Crystal  Space group  Method  Energy of formation [eV/atom]  experiment
AgGaTe2  Pna2_1  DFT (r2SCAN)  -0.34  AgGaTe2 (I-42d): formation enthalpy -140.2 kJ/mol
NiGe  P6_3/mmc  DFT (r2SCAN)  -0.24  -
Sr2Zn2Sb3As  I4mm  DFT (PBE)  -0.60  -
RuPtGa2  Fm-3m  DFT (r2SCAN)  -0.47  -
Cr2O5·H2O  P1  DFT (r2SCAN)  -1.56  -
Ag2BaS2  P-3m1  DFT (r2SCAN)  -1.05  -
KNaThF6  P3  DFT (r2SCAN)  -3.85  -
Fe6GaGe  Fm-3m  DFT (r2SCAN)  -0.10  -